Cd2Mg3Te6Zn [P1]
functional: vdW-DF-cx
volume per atom: 33.6 Å³ per atom

CMoNNb [R3m], P = 10 GPa
functional: r2SCAN
a-axis lattice constant: 3.102 Å
lattice constant c: 15.09 Å
calculated density: 8.513 g cm⁻³
mean NN distance: 2.124 Å
minimum first-shell distance around C: 2.066 Å
maximum distance from C to its first-shell neighbors: 2.168 Å